Simulation summary

The (100) surface of ZrTiO4 [I-4m2] (5.9 Å film) was studied in DFT (PBEsol), where its electron affinity equals 4.19 eV.